According to vdW-DF-C09, Al3B5N8 (Imm2, orthorhombic) has a mean electron effective mass of 0.84 m_e.
At the r²SCAN level, RbGaH4 (I-4m2, tetragonal) (+4.5% shear, axes [001] and [110]) shows a mean electron effective mass of 0.39 m_e.
According to PBEsol, ordered AlAs0.5Sb0.5 (F-43m, cubic) ((001) in-plane biaxial strain of -1.5%) has a mean electron effective mass of 0.10 m_e.
According to PBEsol, vacancy-ordered double perovskite Rb2SnCl6 (Fm-3m, cubic) (uniaxial [110] strain of +3%, laterally clamped) has a mean electron effective mass of 0.51 m_e.